Calculations on BaAgCuAs2 (I-4m2) with PBEsol yield a formation enthalpy of -0.49 eV atom⁻¹.
With LDA, we obtain for Li2CdSiTe4 (I-42m) a formation enthalpy of -0.47 eV atom⁻¹.